Within DFT-HSE06, monoclinic HfTaO₄ [P2₁/c] is found to have a calculated E_gap of 0.00 eV. Within HSEsol, hexagonal ordered In₀.₅Ga₀.₅S [P6₃mc] is found to have a calculated E_gap of 1.81 eV. orthorhombic SbNbCl₄I₄ [Imm2] was studied in SCAN, where its calculated E_gap equals 0.27 eV. SnSiO4 [Pc] was studied in DFT (LDA), where its calculated E_gap equals 2.67 eV. Within PBE0@PBE, monoclinic Hg₂SO₄ [P2/c] (-3% biaxial (001) strain at constant perpendicular cell length) is found to have a calculated E_gap of 4.01 eV. monoclinic Bi₅SbSe₄Te₅ [Cm] was studied in HSE06@PBE, where its calculated E_gap equals 0.27 eV. orthorhombic KNbO₃ was studied in GW (G₀W₀@PBE), where its calculated E_gap equals 3.18 eV. hexagonal K₅NaTe₃ [P-62m] was studied in DFT-PBE, where its calculated E_gap equals 1.11 eV.